Simulation summary

## tetragonal CuMoTeO₆ (space group P-42₁m)
r²SCAN+U+rVV10 results
width of the fully spin-polarized energy window below the VBM: 0.02 eV
fully spin-polarised energy range at the bottom of the conduction band: 1.79 eV

## KLiMoCl6 (space group Cc)
r²SCAN+U+rVV10 results
width of the fully spin-polarized energy window below the VBM: 0.72 eV
fully spin-polarised energy range at the bottom of the conduction band: 1.18 eV

## hexagonal Gd₃(SeO₃)₄F (space group P6₃mc)
r²SCAN results
width of the fully spin-polarized energy window below the VBM: 0.05 eV
fully spin-polarised energy range at the bottom of the conduction band: 0.14 eV

## CuZnNiF6 (space group P42nm)
r²SCAN+U results
width of the fully spin-polarized energy window below the VBM: 0.38 eV
fully spin-polarised energy range at the bottom of the conduction band: 1.99 eV